[DFT-PBEsol] B3N2Sb (P-4m2, No. 115): density of states within about 0.4 eV of the Fermi level = 0.179 states/eV per atom